First-principles data

At the DFT (r2SCAN) level, VH4O2Cl2 (space group C2/m) (remark: not the ground state) shows a lattice constant a of 7.240 angstrom, a unit-cell parameter b of 8.786 angstrom and a c-axis length of 3.628 angstrom.

According to DFT (r2SCAN), VPd2 (space group C2/m) has a lattice constant a of 4.651 angstrom, a unit-cell parameter b of 8.253 angstrom, a c-axis length of 2.719 angstrom, a D_calc of 10.35 g cm⁻³, a mean nearest-neighbour distance of 2.680 angstrom and an average distance between V and its 12 nearest neighbours of 2.707 angstrom.

At the DFT (r2SCAN) level, Zr2PdAu3 (space group P4mm) shows a lattice constant a of 3.552 angstrom and a c-axis length of 8.710 angstrom.

At the DFT (r2SCAN) level, a Mn_Co center (next to 9 Co and 3 Ir) in IrCo5 (space group P-62m) (sublattice concentration 1/30) shows a lattice constant a of 4.404 angstrom, a c-axis length of 4.111 angstrom, an avg. dopant–NN distance (12 neighbors) of 2.567 angstrom and a relative change in volume per atom of 0.802 %.

According to DFT (r2SCAN), a Fe_Pt center (site 5 of 7) in Pt7Ag5 (space group Cm) (sublattice concentration 1/21) has a lattice constant a of 9.332 angstrom, a unit-cell parameter b of 2.784 angstrom, a c-axis length of 14.91 angstrom, an avg. dopant–NN distance (12 neighbors) of 2.799 angstrom and a relative change in volume per atom of -0.212 %.

According to hybrid DFT (HSE06), Rb2In2As2O (space group C2/m) has a lattice constant a of 13.06 angstrom, a unit-cell parameter b of 4.300 angstrom, a c-axis length of 8.148 angstrom, a D_calc of 4.795 g cm⁻³, a mean nearest-neighbour distance of 2.545 angstrom and a β angle of the conventional unit cell of 121.0 degrees.

According to r2SCAN+D3(BJ), a Bi_As center in rhombohedral arsenic telluride (sublattice concentration 1/14) has a lattice constant a of 4.080 angstrom, a c-axis length of 30.01 angstrom, an avg. dopant–NN distance (6 neighbors) of 3.100 angstrom and a relative change in volume per atom of 2.537 %.

At the DFT (r2SCAN) level, Mg substituting for Sc in ScO2 (space group C2/m) (1 in 8) shows a lattice constant a of 6.502 angstrom, a unit-cell parameter b of 3.334 angstrom, a c-axis length of 5.871 angstrom, an avg. dopant–NN distance (7 neighbors) of 2.192 angstrom and a relative change in volume per atom of 0.059 %.

At the DFT (r2SCAN) level, MnAgIn2Te4 (space group I-42m) shows a lattice constant a of 6.626 angstrom and a c-axis length of 12.65 angstrom.

At the DFT (PBEsol) level, a Zn_Ni center (next to 4 B, 4 Fe and 7 Ni) in FeNi3B2 (space group C2) (x_Zn = 16.7%) shows a lattice constant a of 6.512 angstrom, a unit-cell parameter b of 5.001 angstrom, a c-axis length of 6.552 angstrom, an avg. dopant–NN distance (15 neighbors) of 2.487 angstrom and a relative change in volume per atom of 2.361 %.

At the DFT (r2SCAN) level, Ba2InTe4 (space group P21/m) shows a lattice constant a of 8.371 angstrom, a unit-cell parameter b of 6.836 angstrom, a c-axis length of 9.966 angstrom, a D_calc of 5.492 g cm⁻³, a mean nearest-neighbour distance of 3.003 angstrom and a β angle of the conventional unit cell of 107.4 degrees.

According to DFT (r2SCAN), a Ge_Si center (site 4 of 7) in Si6C (space group I-4m2) (x_Ge = 8.33%) has a lattice constant a of 3.640 angstrom, a c-axis length of 36.00 angstrom, an avg. dopant–NN distance (4 neighbors) of 2.331 angstrom and a relative change in volume per atom of 0.715 %.

At the r2SCAN+rVV10 level, an Au_Co center in cobalt(II) telluride (space group P4/nmm) (sublattice concentration 1/16) shows a lattice constant a of 3.727 angstrom, a c-axis length of 6.080 angstrom, an avg. dopant–NN distance (8 neighbors) of 2.665 angstrom and a relative change in volume per atom of 1.489 %.

When HfO2 (phase not stated) is measured, the density is 10.2 g/cm³. According to DFT (r2SCAN), anatase HfO2 (space group I41/amd) has a lattice constant a of 3.979 angstrom, a c-axis length of 10.47 angstrom, a D_calc of 8.431 g cm⁻³, a mean nearest-neighbour distance of 2.051 angstrom and a minimum nearest-neighbour distance of 2.051 angstrom.

Measurements on KO3I (P1) find a density of 3.93 g/cm³ (305 K). According to DFT (r2SCAN), rhombohedral KO3I has a lattice constant a of 6.234 angstrom, a c-axis length of 7.863 angstrom, a D_calc of 4.029 g cm⁻³, a mean nearest-neighbour distance of 2.044 angstrom and a minimum nearest-neighbour distance of 1.819 angstrom.

According to DFT (r2SCAN), a Ge_In center (site 2 of 6) in In6NP4As (space group P3m1) (sublattice concentration 1/18) has a lattice constant a of 4.089 angstrom, a c-axis length of 20.11 angstrom, an avg. dopant–NN distance (4 neighbors) of 2.371 angstrom and a relative change in volume per atom of -0.630 %.

According to DFT (r2SCAN), CaAg2AlS4 (space group I-42m) has a lattice constant a of 6.833 angstrom and a c-axis length of 7.135 angstrom.

At the DFT (r2SCAN) level, GeSi13 (space group R3) shows a lattice constant a of 10.21 angstrom and a c-axis length of 9.453 angstrom.

According to DFT (r2SCAN), Zr3Co2Cu3 (space group P31m) has a lattice constant a of 6.613 angstrom and a c-axis length of 3.290 angstrom.

According to DFT (PBEsol), a (001) film of TaSn (about 11 Å thick) has a lattice constant a of 5.387 angstrom, a unit-cell parameter b of 5.387 angstrom, a mean nearest-neighbour distance of 2.746 angstrom and a thickness between the outermost atoms of 9.417 angstrom.

According to DFT (PBEsol), a Ti_W center in TaWMo3N5 (space group P3m1) (sublattice concentration 1/4) has a lattice constant a of 2.866 angstrom, a c-axis length of 14.13 angstrom, an avg. dopant–NN distance (6 neighbors) of 2.149 angstrom and a relative change in volume per atom of -0.472 %.

According to DFT (r2SCAN), Au2AgZn (space group P4/mmm) has a lattice constant a of 3.017 angstrom, a c-axis length of 7.250 angstrom, a D_calc of 14.27 g cm⁻³, a mean nearest-neighbour distance of 2.748 angstrom and a minimum nearest-neighbour distance of 2.694 angstrom.

According to DFT (r2SCAN), a Se_B center in niobium diboride (space group P-3m1) (sublattice concentration 1/36) has a lattice constant a of 3.121 angstrom, a c-axis length of 3.383 angstrom, an avg. dopant–NN distance (3 neighbors) of 2.045 angstrom and a relative change in volume per atom of 3.019 %.

According to DFT (r2SCAN), GaGeSb (space group R-3m) has a lattice constant a of 4.222 angstrom, a c-axis length of 31.40 angstrom, a D_calc of 5.428 g cm⁻³, a mean nearest-neighbour distance of 2.541 angstrom and a minimum nearest-neighbour distance of 2.449 angstrom.